DFT results

1. Sc<sub>6</sub>O<sub>5</sub>N in C2/m, (110)-oriented surface: r²SCAN surface energy per unit area 1.4 J m-2
2. MgAl<sub>3</sub>As<sub>3</sub>Te in Pmn2<sub>1</sub>, (010)-oriented surface: r²SCAN surface energy per unit area 0.4 J m-2
3. ZrSn<sub>2</sub>O<sub>6</sub> in Pbcn, (310)-oriented surface: r²SCAN surface energy per unit area 1.4 J m-2
4. HgIn2Te4 in P-42m, (001) surface: r2SCAN+rVV10 surface energy per unit area 0.3 J m-2
5. Ag<sub>2</sub>PdO<sub>3</sub> in R32, (01-18)-oriented surface: r²SCAN surface energy per unit area 0.8 J m-2
6. cadmium germanium phosphide chalcopyrite, (110)-oriented surface: r²SCAN surface energy per unit area 0.7 J m-2
7. BaPdCu in P-6m2, (0001)-oriented surface: DFT-LDA surface energy per unit area 1.0 J m-2
8. half-Heusler LuNiSb in F-43m, (100) surface, no spin: r²SCAN (remark: may be polar) surface energy per unit area 1.5 J m-2
9. RbNbSe<sub>3</sub> in P2<sub>1</sub>2<sub>1</sub>2<sub>1</sub>, (011)-oriented surface: r2SCAN+rVV10 surface energy per unit area 0.3 J m-2
10. dihafnium nitride in P4<sub>2</sub>/mnm, (210)-oriented surface: r²SCAN surface energy per unit area 2.2 J m-2
11. ordered MgSe<sub>0.5</sub>S<sub>0.5</sub> in R-3m, (10-14)-oriented surface: r2SCAN+rVV10 surface energy per unit area 0.7 J m-2
12. HfNb<sub>2</sub>C<sub>3</sub> in P4/nmm, (001)-oriented surface: r²SCAN surface energy per unit area 1.5 J m-2